Calculated properties

near-interface N_O in an a-Al₂O₃/a-In₃GaZn₂O₈ stack, mixed Al/Ga/In coordination (1/1/1), 0.1 Å inside a-In₃GaZn₂O₈ from interface 1 by HISS (remark: one site in one model; one charge is only metastable; the glass itself may hold the carrier; includes a wider rearrangement of the stack; an unsure charge correction; its depth differs with its charge; the same calculation in HSE06 missed its lab check) → E_t − E_v (+3/+2), a-In₃GaZn₂O₈ 3.26 eV
reaction Ti(N(CH3)2)3Cp(g) + 5/2 SiH2Cl2(g) → TiSi2(s) + CpH(g) + 3 CH3NCH2(g) + 1/2 SiCl2(g) + 3/2 H2(g) + 4 HCl(g) by ωB97M(2) with measured sublimation enthalpies and rev-vdW-DF2's formation energy of the solid (remark: the same calculation in ωB97M-V missed its lab check) → Δ_rH(298 K) 7.25 eV
single Ir adatom at a square-microfacet (A-type) step on the Ag(111) surface by r2SCAN+rVV10 (remark: the adatom is metastable, as it's lower once it enters or rearranges the surface) → nearest-neighbor Ag distance at the step foot 2.62 Å, QTAIM charge at the foot of the step -0.39 e, absolute Hirshfeld spin magnetic moment at the base of the step 0.47 Bohr magnetons
W monomer on Ru(0001) with a quarter of the first-layer atoms replaced by Pd by GGA-PBEsol (remark: not checked against measurements; the added element's arrangement is assumed) → E_d (hopping, easiest direction) 1.676 eV
Ta (#229), cadmium at a substitutional site by optB86b-vdW on r2SCAN geometries (remark: not checked against measurements) → Cd defect formation energy (reference: elemental bulk Cd) 0.82 eV
non-crystalline Ga-Zn oxide of metal composition Ga:Zn = 2:1, O atom (neighbours Ga at 1.86 Å (which has 4 O), Ga at 1.87 Å (4 O), Ga at 1.89 Å (5 O)), melt-quench model no. 5, without defects, 1 eV smearing, energy calibration from the experimental ZnO peak position by LAK with a full core hole on r2SCAN geometries (remark: such values missed their lab check; a learned potential made the glass) → oxygen K-edge photoabsorption onset (defined by σ reaching 0.25 Mb) 533.34 eV, center of mass of the O K-edge XAS spectrum between 528 and 548 eV 539.07 eV, oxygen K-edge absorption peak energy (1st of 2 peaks) 534.7 eV, position of the 2nd of 2 oxygen K-edge absorption peaks 537.3 eV
PtAl₂ (#225), vacancy-mediated silicon diffusion, at an Al lattice site with a paired Al vacancy, rich limits bounded by the pure elements or by spontaneously forming vacancies, no competing compounds included by r2SCAN meta-GGA (remark: this method missed its lab check; diffusion in real samples may be far faster) → Q with thermal equilibrium vacancies (Pt-rich limit) 2.40 eV, Q with thermal equilibrium vacancies (Al-rich limit) 3.85 eV
zinc-blende GaAs, defect pair of the gallium vacancy and gallium-site silicon, lowest-energy structure taken separately for each charge by DD-r2SCAN (remark: the spin is unsure) → relaxation volume in charge state 0 -15.4 Å3, biaxial strain coefficient of the defect formation energy ((001) plane, tensile positive), lowest value over all orientations, charge state 0 48 meV/%, largest (most positive or least negative) strain derivative of the formation energy among defect orientations, (001) biaxial tension, q = 0 100 meV/%, strain derivative of the defect formation energy for uniaxial stress along [110] (tensile strain positive), charge state 0, minimum over defect orientations -8 meV/%, dE_f/dε for uniaxial stress ∥ [110] (ε > 0 in tension, q = 0, max. over orientations) 60 meV/%